First-principles data

SiC, migration of the F interstitial, 4H, singly positive by r2SCAN (remark: this method missed its lab check) -> migration barrier (within the (0 0 1) plane) 1.65 eV